{"compound": "HfN(100)/TiAl3(001) junction", "method": "r2SCAN+rVV10", "interfacial work of separation [J/m^2]": 2.56, "shortest interatomic distance across the interface [Å]": 2.29, "contact potential difference [eV]": -2.17}
{"compound": "InSe(0001) (P63/mmc)/Ar(111) junction", "method": "r2SCAN+rVV10", "interfacial work of separation [J/m^2]": 0.11, "shortest interatomic distance across the interface [Å]": 3.84, "interface dipole Δ [eV]": 0.06}